A neutral Rb vacancy in RbK2Bi (space group Fm-3m) (32-atom cell) was studied in DFT-LDA (remark: doubtful), where its total spin moment m_s of the cell equals 0.007 Bohr magnetons and its largest local magnetic moment (spin contribution) equals 0.001 Bohr magnetons.

Within r2SCAN meta-GGA, Cu substituting for Ag in Ca2AgAl7 (space group P-4m2) (1 in 4) is found to have a substitution energy of 0.08 eV.

UPdSn (space group P6_3/mmc) was studied in r2SCAN meta-GGA, where its average volume per atom equals 20.9 Å³ per atom.

Gd substituting for Y in Y3Pt2Au3 (space group P31m) (1 in 9) was studied in PBEsol+SOC, where its average DOS within approximately ±0.4 eV of the Fermi level equals 0.583 states/eV per atom, its total spin moment m_s of the cell equals 7.072 Bohr magnetons, its largest local magnetic moment (spin contribution) equals 6.747 Bohr magnetons and its maximum absolute site-resolved orbital moment m_orb equals 0.051 Bohr magnetons.

Ru substituting for Co in CoPd5 (space group R32) (1 in 4) was studied in r2SCAN meta-GGA, where its average DOS within approximately ±0.4 eV of the Fermi level equals 1.082 states/eV per atom, its spin polarization around the Fermi energy equals -31.69 %, its total spin moment m_s of the cell equals 15.7 Bohr magnetons and its largest local magnetic moment (spin contribution) equals 2.425 Bohr magnetons.

Cs3SO4F (space group P-43m) was studied in HSE06 hybrid DFT, where its length of lattice vector a equals 5.966 angstrom, its density ρ equals 4.018 g/cm³, its average nearest-neighbor distance equals 2.145 angstrom and its avg. distance from S to its 4 NNs equals 1.475 angstrom.

Within DFT (PBEsol), Mn substituting for Ni (next to 9 Ni and 3 Si) in Ni5Si (space group P-62m) (1 in 30) is found to have an average DOS within approximately ±0.4 eV of the Fermi level of 1.227 states/eV per atom, a spin polarization around the Fermi energy of -5.64 % and a largest local magnetic moment (spin contribution) of 2.827 Bohr magnetons.

Within r2SCAN meta-GGA, the (100) surface of CdSbP (space group C2) (6.6 Å film) is found to have an ionization energy of 4.60 eV.

B6Sb (space group R-3m) was studied in DFT (PBEsol), where its length of lattice vector a equals 6.439 angstrom, its unit-cell parameter c equals 11.98 angstrom, its density ρ equals 4.324 g/cm³, its average nearest-neighbor distance equals 1.811 angstrom and its avg. distance from Sb to its 3 NNs equals 2.164 angstrom.

Within HSE06 hybrid DFT, the (100) surface of Pb2HgS3 (space group C2/m) (18.0 Å film) is found to have an average nearest-neighbor distance of 2.600 angstrom, a slab thickness between the outermost nuclei of 16.05 angstrom and a shortest interatomic distance d_min of 2.438 angstrom.

Within r2SCAN meta-GGA, Ag5AuO4 (space group C2/m) is found to have an average DOS within approximately ±0.4 eV of the Fermi level of 0.512 states/eV per atom and an energy of mixing ΔE_mix (reference states: Ag3O2 and Au3O2, both in space group R-3m) of -14.06 meV/atom.

Within DFT-LDA, the (110) surface of Ag9Cu (space group Pmmm) (9.3 Å film) (remark: doubtful) is found to have an average DOS within approximately ±0.2 eV of the Fermi level of 0.404 states/eV per atom.

Bi2In3SbTe9 (space group Cm) was studied in r2SCAN+D3(BJ), where its average volume per atom equals 32.9 Å³ per atom.

Within PET-OMAD-S (machine-learned potential), Ti2ZnAl3 (space group P2/m) is found to have an average volume per atom of 15.3 Å³ per atom.

Within r2SCAN+rVV10, a neutral Sr vacancy in Sr2CaZn9 (space group C2/m) (36-atom cell) is found to have an average DOS within approximately ±0.4 eV of the Fermi level of 0.440 states/eV per atom.

Ge substituting for Ga (site 3 of 3) in Mg2AgGa8 (space group Cmmm) (1 in 24) was studied in DFT (PBEsol), where its substitution energy equals 0.24 eV.

Within DFT (PBEsol), the (11-20) surface of Ti4InSiC2 (space group P-6m2) (6.1 Å film) is found to have a vacuum work function of 3.31 eV.

ordered WSe1.5Te0.5 (space group Pmm2) was studied in HSE06 hybrid DFT, where its computed max. energy gap near E_F equals 1.295 eV and its computed gap between the highest occupied and lowest unoccupied levels equals 1.295 eV.

Within HSE06 hybrid DFT, the (111) surface of Cu2P (space group Fm-3m) (6.2 Å film) is found to have a computed VBM–CBM gap of 0.00 eV.

The (001) surface of BaCdO2 (space group Pnma) (17.9 Å film) was studied in DFT (PBEsol), where its ionization energy equals 5.40 eV.

Within r2SCAN meta-GGA, a neutral vacancy on the Sn sublattice in SnSi5 (space group Cmc2_1) (36-atom cell) is found to have an average DOS within approximately ±0.4 eV of the Fermi level of 0.156 states/eV per atom.

Neutral Cu on the Rh site in RhCu (space group I4_1/amd) (32-atom cell, Cu-rich) was studied in r2SCAN meta-GGA, where its E_form equals 0.11 eV.

Within HSE06 hybrid DFT, NbPdSi (space group Pnma) is found to have an average DOS within approximately ±0.4 eV of the Fermi level of 0.419 states/eV per atom.

As substituting for Se (site 2 of 3) in Cs2La2SSe3 (space group P3m1) (16.7% As) was studied in Hartree-Fock, where its total spin moment m_s of the cell equals 1 Bohr magnetons and its largest local magnetic moment (spin contribution) equals 0.541 Bohr magnetons.

The (010) surface of Sc3PTe (space group P2_1/m) (7.8 Å film) was studied in r2SCAN meta-GGA, where its average nearest-neighbor distance equals 2.713 angstrom, its slab thickness between the outermost nuclei equals 6.007 angstrom and its shortest interatomic distance d_min equals 2.592 angstrom.

Within HSE06 hybrid DFT, neutral F in an interstitial position in CaNbSi2O7 (space group C2) (33-atom cell) is found to have an average DOS within approximately ±0.4 eV of the Fermi level of 0.244 states/eV per atom.

A neutral vacancy on the Ga sublattice in SrPt3Ga2 (space group P6/mmm) (36-atom cell, from the pure elements) was studied in MACE-MPA-0 (machine-learned potential), where its E_form equals 1.60 eV.

Within DFT (PBEsol), Rh4Pd (space group Immm) is found to have an average DOS within approximately ±0.4 eV of the Fermi level of 1.466 states/eV per atom.

Within MACE-MPA-0 (machine-learned potential), Mn substituting for Co in UCo2Ge2 (space group I4/mmm) (1 in 10) is found to have a substitution energy of 0.30 eV.

Within DFT (PBEsol), the (010) surface of Rb4Hg2O (space group C2/m) (6.3 Å film) is found to have an average DOS within approximately ±0.2 eV of the Fermi level of 0.582 states/eV per atom.

Within GAM, HfAg (space group P4/nmm) is found to have a computed VBM–CBM gap of 0.00 eV.

Within r2SCAN meta-GGA, orthorhombic EuCrO3 (remark: not the ground state) is found to have an average DOS within approximately ±0.4 eV of the Fermi level of 0.630 states/eV per atom, a spin polarization around the Fermi energy of 100 % and a largest local magnetic moment (spin contribution) of 6.247 Bohr magnetons.